Calculated properties

formula  case  theory  remark  result
an O vacancy with added N near the interface of amorphous Al2O3 on amorphous SiO2  1.2 Å into the amorphous Al2O3 from interface 1  HISS  one site in one model; a nearby site is lower; a lower state of another sort isn't counted; includes a wider rearrangement of the stack; a lower structure may be missing; not checked against measurements  reaction energy for defect passivation using N₂ molecules as source or sink of atoms, Fermi level at the middle of the amorphous Al₂O₃ band gap (exothermic negative) 0.20 eV; energy of reaction for passivation from NH₃ with 3/2 H₂ given off, Fermi energy at midgap of amorphous Al₂O₃ (negative = exothermic) 1.42 eV
oxygen vacancy with incorporated nitrogen near the interface between amorphous HfO₂ and the amorphous InGa₃Zn₂O₈ beneath it  6.3 Å into the a-InGa₃Zn₂O₈ from interface 1  DFT-HSE06  one site in one model; a nearby site is lower; a lower state of another sort isn't counted; a lower structure may be missing; not checked against measurements  reaction energy for defect passivation using N₂ molecules as source or sink of atoms, Fermi level at the middle of the amorphous InGa₃Zn₂O₈ band gap (exothermic negative) 1.86 eV; energy of reaction for passivation from NH₃ with 3/2 H₂ given off, Fermi energy at midgap of amorphous InGa₃Zn₂O₈ (negative = exothermic) 2.97 eV
an O vacancy with added N near the interface of amorphous Al2O3 on bixbyite In2O3(001)  5.2 Å into the amorphous Al2O3 from interface 1  DFT-HSE06  one site in one model; a nearby site is lower; a lower state of another sort isn't counted; a lower structure may be missing; the passivant doesn't stay bonded at the defect; includes a wider rearrangement of the stack; not checked against measurements  passivation energy E_pass relative to N₂ molecules at EF = E_VBM + Eg/2 of bixbyite In₂O₃ (< 0 if exothermic) -1.34 eV; passivation reaction energy (negative if exothermic) from NH3, releasing 3/2 H2 (Fermi level at mid-gap of bixbyite In2O3) -0.23 eV
O vacancy with added N near the interface of orthorhombic Hf0.5Zr0.5O2(100) on amorphous SiO2  in orthorhombic Hf₀.₅Zr₀.₅O₂, 0.7 Å from interface 1  DFT-r2SCAN  one site in one model; not checked against measurements  passivation reaction energy (negative if exothermic) exchanging atoms with N2 molecules (Fermi level at mid-gap of orthorhombic Hf0.5Zr0.5O2) 1.74 eV; passivation reaction energy (negative if exothermic) from NH3, releasing 3/2 H2 (Fermi level at mid-gap of orthorhombic Hf0.5Zr0.5O2) 2.73 eV
oxygen vacancy with incorporated nitrogen near the interface between amorphous Al₂O₃ and the amorphous InGaZn₄O₇ beneath it  0.2 Å into the a-Al₂O₃ from interface 1  DFT-HSE06  one site in one model; a nearby site is lower; a lower state of another sort isn't counted; a lower structure may be missing; includes a wider rearrangement of the stack; not checked against measurements  reaction energy for defect passivation using N₂ molecules as source or sink of atoms, Fermi level at the middle of the amorphous InGaZn₄O₇ band gap (exothermic negative) 2.69 eV; energy of reaction for passivation from NH₃ with 3/2 H₂ given off, Fermi energy at midgap of amorphous InGaZn₄O₇ (negative = exothermic) 3.80 eV
model 2 of the a-SiO₂/a-InGaZnO₄ interface with a nearby O vacancy and added N  0.4 Å into the a-SiO₂ from interface 1  DFT-r2SCAN  one site in one model; includes a wider rearrangement of the stack; not checked against measurements  reaction energy for defect passivation using N₂ molecules as source or sink of atoms, Fermi level at the middle of the amorphous InGaZnO₄ band gap (exothermic negative) 0.58 eV; energy of reaction for passivation from NH₃ with 3/2 H₂ given off, Fermi energy at midgap of amorphous InGaZnO₄ (negative = exothermic) 1.57 eV
oxygen vacancy with incorporated nitrogen near the interface between amorphous Al₂O₃ and the amorphous InGaZnO₄ beneath it  2.0 Å into the a-Al₂O₃ from interface 1  DFT-r2SCAN  one site in one model; a lower structure may be missing; includes a wider rearrangement of the stack; not checked against measurements  reaction energy for defect passivation using N₂ molecules as source or sink of atoms, Fermi level at the middle of the amorphous InGaZnO₄ band gap (exothermic negative) 1.99 eV; energy of reaction for passivation from NH₃ with 3/2 H₂ given off, Fermi energy at midgap of amorphous InGaZnO₄ (negative = exothermic) 2.98 eV
an O vacancy with added N near the interface of amorphous Al2O3 on amorphous InGa3Zn2O8  4.9 Å into the amorphous InGa3Zn2O8 from interface 1  HISS  one site in one model; a lower structure may be missing; includes a wider rearrangement of the stack; not checked against measurements  reaction energy for defect passivation using N₂ molecules as source or sink of atoms, Fermi level at the middle of the amorphous InGa₃Zn₂O₈ band gap (exothermic negative) 2.26 eV; energy of reaction for passivation from NH₃ with 3/2 H₂ given off, Fermi energy at midgap of amorphous InGa₃Zn₂O₈ (negative = exothermic) 3.49 eV